Q: What does PBEsol on rescaled r2SCAN geometries (VASP) give for Ge on Si's site at the double Shockley stacking fault (6,2) on (0001) in SiC (P63mc) (4H polytype, Zhdanov numbers counted towards the Si face, charge 0, relative to its hexagonal site in the bulk) (remark: not checked against measurements)?
A: The site energy at 0.9 Å from the fault center toward the anion face (cubic stacking) is 0.017 eV and the site energy at 1.6 Å from the fault center toward the cation face (cubic stacking) is 0.017 eV.